DFT results

When FeF3 (Pm-3m) (+1.6% biaxial strain in the (001) plane) is calculated with DFT-LDA, the magnetization M is 1.2 Bohr magnetons per atom.